Calculations on a neutral native N interstitial in CsCdN3O6 in No. 146 (33-atom cell, from the pure elements) with HSE06 yield a defect formation energy of 2.6 eV.
Calculations on a neutral Pd-on-Ga antisite in Pd3Cu3Ga2 in Pmmm (32-atom cell, from the pure elements) with optB88-vdW (remark: doubtful: it includes the strain energy of another functional's geometry) yield a defect formation energy of 0.5 eV.
With mBEEF, we obtain for a neutral vacant Se site (site 4 of 7) in Sn2Pt3S3Se7 in No. 156 (45-atom cell, from the pure elements) (remark: doubtful: it includes the strain energy of another functional's geometry) a defect formation energy of 1.8 eV.
Calculations on a neutral As-on-Al antisite (site 1 of 7) in Al7P3As4 in No. 160 (42-atom cell, from the pure elements) with LDA (remark: doubtful: it includes the strain energy of another functional's geometry) yield a defect formation energy of 2.5 eV.
With r2SCAN+SOC, we obtain for a neutral vacant Ga site (4-fold site) in Sr5InGa5 in No. 187 (33-atom cell, from the pure elements) (remark: doubtful: it includes the strain energy of another functional's geometry) a defect formation energy of 1.4 eV.
Calculations on a neutral vacant Au site in Ni4AuGa3 in No. 123 (32-atom cell, from the pure elements) with r2SCAN+rVV10 (remark: doubtful: it includes the strain energy of another functional's geometry) yield a defect formation energy of 1.4 eV.
Calculations on a neutral vacant C site (site 3 of 4) in ordered Ge3.5Si1.5C2 in No. 8 (42-atom cell, from the pure elements) with r2SCAN yield a defect formation energy of 0.4 eV.
With PET-OMAD-S (machine-learned potential), we obtain for a neutral vacant S site (site 3 of 3) in Cd5HgS3Se3 in No. 156 (36-atom cell, from the pure elements) a defect formation energy of 2.7 eV.
With r2SCAN+rVV10, we obtain for a neutral vacant Cu site in AgCu2Cl4 in No. 111 (28-atom cell, from the pure elements) a defect formation energy of 1.3 eV.
Calculations on a neutral Ru-on-La antisite (3-fold site) in CaLa2Ru in No. 12 (24-atom cell, from the pure elements) with SCAN+rVV10 (remark: doubtful: it includes the strain energy of another functional's geometry) yield a defect formation energy of 2.4 eV.
Calculations on a neutral native Hg interstitial in CdHg3ZnS5 in No. 8 (30-atom cell, from the pure elements) with MS-PBEl (remark: doubtful: it includes the strain energy of another functional's geometry) yield a defect formation energy of 1.7 eV.
With r2SCAN, we obtain for a neutral Se-on-S antisite (site 2 of 4) in Zn4S2SeTe in No. 156 (48-atom cell, from the pure elements) a defect formation energy of 0.2 eV.
Calculations on a neutral Ga vacancy (site 2 of 2) in HgGa2Se3Te in P1 (35-atom cell, from the pure elements) with LDA (remark: doubtful: it includes the strain energy of another functional's geometry) yield a defect formation energy of 3.0 eV.
Calculations on a neutral vacant O site (site 2 of 2) in La3LuO6 in No. 148 (40-atom cell, from the pure elements) with SevenNet-l3i5 (machine-learned potential) yield a defect formation energy of 6.7 eV.
With r2SCAN, we obtain for a neutral vacant Ga site (site 1 of 2) in GaAl2As3 in No. 6 (24-atom cell, from the pure elements) (remark: doubtful) a defect formation energy of 3.9 eV.
Calculations on a neutral Si interstitial in Y8Si3PTe4 in R-3m (32-atom cell, from the pure elements) with PBEsol yield a defect formation energy of 2.0 eV.